Simulation summary

## ZrGe3, (001)-oriented film, thickness ≈ 10 Å
r2SCAN meta-GGA results
computed band gap: 0.00 eV

## Ni2Pd3 (C2/c, #15), (010) surface plane, d_slab = 13.1 Å
r2SCAN meta-GGA results
computed band gap: 0.00 eV

## ScRbF2Cl2 (P4/mmm, #123)
HSE06 hybrid DFT results
computed band gap: 6.08 eV

## SnSr3Ge2F18 (Immm, #71)
r2SCAN meta-GGA results
computed band gap: 6.79 eV

## TaZrHfSe6 (R3, #146), two-dimensional (2D) nanosheet, 2L
HSE06+D3(BJ) results
computed band gap: 0.00 eV

## AlNiCoTa (F-43m, #216), (110) surface plane, d_slab = 6.3 Å
DFT (PBEsol) results
computed band gap: 0.00 eV

## AgBrCl (Cm, #8), two-dimensional (2D) nanosheet, 2L
HISS results
computed band gap: 0.00 eV

## ZnNi5Sc4 (P4/mmm, #123), (110) surface plane, d_slab = 4.4 Å
HSEsol results
computed band gap: 0.00 eV

## AuPdV2Ti4 (Pm, #6)
HSE12s results
computed band gap: 0.00 eV

## NaSO4 (P-1, #2)
HSE06 hybrid DFT results
computed band gap: 6.81 eV

## In2TlRbCl4 (P2/m, #10)
optB88-vdW results
computed band gap: 2.17 eV

## ordered ScIn0.8Ga0.2 (P4/mmm, #123), (101) surface plane, d_slab = 9.4 Å
MS1 results
computed band gap: 0.00 eV

## CdZn3S3Te (Cm), (010) surface, 4.0 Å film
HSE12s results
computed band gap: 3.79 eV

## Al4ZnAs4Se (R3m, #160)
sX-LDA results
computed band gap: 1.86 eV

## Rh3W (Pmmn, #59), (100) surface plane, d_slab = 10.8 Å
HISS results
computed band gap: 0.00 eV

## Co5Si (P4/mmm, #123), (101) surface plane, d_slab = 5.0 Å
HSE06 hybrid DFT results
computed band gap: 0.00 eV

## PdPt2Se6 (P-31m, #162), two-dimensional (2D) nanosheet, 2L
HSE06+D3(BJ) results
computed band gap: 0.61 eV

## W2Ti2C3 (C2/m, #12)
HISS results
computed band gap: 0.00 eV

## MoZrTi2Se7Te (Pm, #6)
rev-vdW-DF2 results
computed band gap: 0.00 eV

## ordered Al0.75Ga0.25P0.5As0.5 (P-1, #2)
MS-B86bl results
computed band gap: 0.75 eV

## Nb3W4Mo (P4mm), (110) surface, 11.2 Å film
HSE06 hybrid DFT results
computed band gap: 0.00 eV

## CdCa2Sb2 (Pnma, #62)
HISS+SOC results
computed band gap: 0.72 eV

## BiAuSr (P-6m2, #187), (11-20) surface plane, d_slab = 11.9 Å
DFT (PBEsol) results
computed band gap: 0.00 eV

## Ga2Ta4N (Pbam, #55), (010) surface plane, d_slab = 14.7 Å
HSEsol+SOC results
computed band gap: 0.00 eV

## arsenopyrite-type RhP2 (P21/c, #14), (100) surface plane, d_slab = 10.6 Å
DFT (PBEsol) results
remark: doubtful: the gap is so narrow that the bands may be crossed or inverted
computed band gap: 0.13 eV
experimental value: bulk RhP2 (P21/c): optical gap 1.0 eV (powder, 298 K, approximate, diffuse reflectance)

## Sn2VBaF8 (P-1, #2), (110) surface plane, d_slab = 10.4 Å
HISS results
remark: doubtful: the run may have ended in a false, metastable or unconverged electronic or spin state
computed band gap: 0.00 eV

## ThLi2K2S4 (C2/m, #12)
HISS results
computed band gap: 3.88 eV

## CoTa5 (Cmmm, #65), (100) surface plane, d_slab = 9.1 Å
N12 results
computed band gap: 0.00 eV

## RuTi4 (R-3m, #166), (11-20) surface plane, d_slab = 8.8 Å
HSE06 hybrid DFT results
computed band gap: 0.00 eV

## Al2Au2Y (I4/mmm, #139), (100) surface plane, d_slab = 10.2 Å
DFT (PBEsol) results
computed band gap: 0.00 eV

## InCo2Y (Pmma, #51), (001) surface plane, d_slab = 7.1 Å
HISS results
computed band gap: 0.00 eV

## Ba2CuN2 (I4/mmm), (100) surface, 8.0 Å film
DFT (PBEsol) results
computed band gap: 0.00 eV